Calculated properties

Calculations on a film of Sc₂O₂S(0001) [P6₃/mmc] on Cu₂ZnSiTe₄(001) [I4̄2m] with r²SCAN+rVV10 yield a work of separation of 0.44 J/m^2, a shortest nearest-neighbour distance across the interface of 1.99 Å and an interfacial dipole of -0.77 eV.